Simulation summary

CoBi2MnO6 (#15) was studied in r2SCAN meta-GGA, where its largest spin moment on one atom equals 3.050 μB.
Within PBEsol+SOC, Gd2O2Te (#139) is found to have a largest spin moment on one atom of 6.841 μB.
Within PBE+U, Ni2Ga2O5 (#194) is found to have a largest spin moment on one atom of 1.700 μB.
Within PBE+U, RbKCoF4 (#2) is found to have a largest spin moment on one atom of 2.800 μB.
CdMnTe2 (#8) (uniaxially strained by -1.5% along [100]) was studied in DFT (PBE), where its largest spin moment on one atom equals 4.654 μB, its energy relative to the unstrained cell equals 0.844 meV/atom and its uniaxial stress, positive in tension equals -0.534 GPa.
Within DFT (PBEsol), CrN (#139) ((001) in-plane biaxial strain of +1%) is found to have a largest spin moment on one atom of 2.187 μB, an energy relative to the unstrained cell of 2.989 meV/atom and a mean in-plane stress, positive in tension of 6.282 GPa. In experiments on unstrained CrN (phase not stated), the ordered moment is 2.36 μB (for Cr, 4.2 K, low-temperature distorted phase, neutron diffraction).
NbMn4Ni4As4 (#87) was studied in DFT (PBE), where its largest spin moment on one atom equals 3.220 μB.
Within r2SCAN meta-GGA, NaCrO2 (#12) is found to have a largest spin moment on one atom of 2.815 μB.
Within DFT (PBE), SrRh3Co3As4 (#187) is found to have a largest spin moment on one atom of 0.270 μB.
CdCo2SiO5 (#129) was studied in r2SCAN meta-GGA, where its largest spin moment on one atom equals 2.690 μB.
VAl3O6 (R3) (-2% biaxial strain in the (0001) plane) was studied in DFT (PBE), where its largest spin moment on one atom equals 1.473 μB and its mean in-plane stress, positive in tension equals -10.16 GPa.
PrBiTe2Cl2 (P4mm) (+1% uniaxial strain along [110], other dimensions held) was studied in PBE+D3(BJ), where its largest spin moment on one atom equals 1.941 μB.